We ran DFT (PBE) on cubic CoCr2O4 (cobalt(II) chromite) [F-43m, #216] (-2.25% biaxial strain parallel to (111)) and found that its magnetic moment is 0.86 μB/atom. Experimentally, unstrained CoCr2O4 (spinel, Fd-3m) has a saturation moment per atom of 0.0257 μB (0 K). When a nanosheet of NiO (nickel monoxide) (in the unit cell of SnO) is calculated with DFT (PBEsol), the magnetic moment is 0.34 μB/atom. When tetragonal BaCo4Cu5Ge4 (barium cobalt copper germanide) [I4/mcm, #140] is calculated with DFT (PBE), the magnetic moment is 0.42 μB/atom. We ran WC on trigonal intermetallic MnFe2 [P-3m1, #164] (-0.75% biaxial strain parallel to (0001)) and found that its magnetic moment is 1.67 μB/atom. We ran DFT (PBE) on trigonal Mn5MgS3Se3 [P3m1, #156] (in the unit cell of MgCd5S3Se3) and found that its magnetic moment is 2.08 μB/atom. We ran DFT (PBE) on rhombohedral La2FeAlO6 (lanthanum iron aluminum oxide) [R-3, #148] (+1.6% biaxial strain parallel to (0001)) and found that its magnetic moment is 0.50 μB/atom. We ran rev-vdW-DF2 on BaSrRu2O6 [Imm2] (at 5 GPa) and found that its magnetic moment is 0.33 μB/atom. When cubic Mg4VN4 (magnesium vanadium nitride) [P-43m, #215] (-2.4% biaxial strain parallel to (001)) is calculated with DFT (PBE), the magnetic moment is 0.11 μB/atom. When orthorhombic TiTaO4 (titanium tantalum oxide) [Cmmm, #65] (-0.5% biaxial strain parallel to (100)) is calculated with DFT (PBEsol), the magnetic moment is 0.09 μB/atom. We ran PBE+U on rhombohedral Ba3CrMn2O9 (barium chromium manganese oxide) [R3m, #160] and found that its magnetic moment is 0.13 μB/atom. We ran PBE+U on trigonal NaMnGaF6 (sodium manganese gallium fluoride) [P-31c, #163] and found that its magnetic moment is 0.56 μB/atom. We ran r2SCAN meta-GGA on monoclinic CdMnTe2 (cadmium manganese telluride) [Cm, #8] and found that its magnetic moment is 0.00 μB/atom. We ran DFT-LDA on CrSe2 [P-3m1] and found that its magnetic moment is 0.70 μB/atom. We ran WC on orthorhombic FeCoB2 (iron cobalt boride) [Pmc21, #26] and found that its magnetic moment is 0.26 μB/atom. We ran WC on monoclinic CuVI2F [C2/m, #12] and found that its magnetic moment is 0.00 μB/atom. We ran DFT (PBE) on cubic Mg2Mn6Pt4Si (magnesium manganese platinum silicide) [Fd-3m, #227] and found that its magnetic moment is 0.00 μB/atom. When orthorhombic Ba3MnSi3 (barium manganese silicide) [Cmce, #64] is calculated with DFT (PBE), the magnetic moment is 0.04 μB/atom. When orthorhombic intermetallic EuFeCo4 [Immm, #71] is calculated with PBE+U, the magnetic moment is 0.30 μB/atom. We ran r2SCAN meta-GGA on orthorhombic intermetallic FeCoNi2 [Pmmm, #47] (in the unit cell of FeCoPt2) and found that its magnetic moment is 1.64 μB/atom. We ran DFT (PBE) on trigonal CrMnTe2 (chromium manganese telluride) [P-3m1, #164] (in the unit cell of CrFeTe2) and found that its magnetic moment is 1.43 μB/atom. When trigonal SnVS2Se2 [P3m1, #156] (-0.8% biaxial strain parallel to (0001)) is calculated with DFT-LDA, the magnetic moment is 0.17 μB/atom. When Mg2MnSe3 [C2/m] (-1% biaxial strain in the (100) plane) is calculated with DFT-LDA, the magnetic moment is 0.00 μB/atom. When tetragonal La2CrO4 (lanthanum chromium oxide) [I4/mmm, #139] is calculated with DFT (PBEsol), the magnetic moment is 0.34 μB/atom. We ran AM05 on hexagonal W2Mn3Si (tungsten manganese silicide) [P63/mmc, #194] (-3.6% strain applied along the [0001] axis) and found that its magnetic moment is 0.60 μB/atom. We ran DFT (PBEsol) on rhombohedral CrCdSSe [R3m, #160] and found that its magnetic moment is 0.00 μB/atom. When GdYBi2 [R-3m] (on the lattice of GdYSb2) is calculated with r2SCAN meta-GGA, the magnetic moment is 1.75 μB/atom. When MnFe2PdNi8 [P4mm] (+1.5% uniaxial strain along [001]) is calculated with DFT (PBE), the magnetic moment is 1.20 μB/atom. When rhombohedral Ba3Mn2O8 (barium hypomanganate) [R-3m, #166] is calculated with DFT (PBEsol), the magnetic moment is 0.31 μB/atom. We ran DFT (PBEsol) on hexagonal FeAs (iron monoarsenide) [P63/mmc, #194] (remark: not the ground state) and found that its magnetic moment is 0.52 μB/atom. When monoclinic Cs2Cu3VF12 (cesium copper vanadium fluoride) [C2/m, #12] is calculated with r2SCAN meta-GGA, the magnetic moment is 0.00 μB/atom. We ran r2SCAN meta-GGA on cubic Rb2TlFeF6 (rubidium thallium iron fluoride) [Fm-3m, #225] and found that its magnetic moment is 0.00 μB/atom. When rhombohedral Gd2SeP [R-3m, #166] is calculated with DFT (PBE), the magnetic moment is 0.00 μB/atom.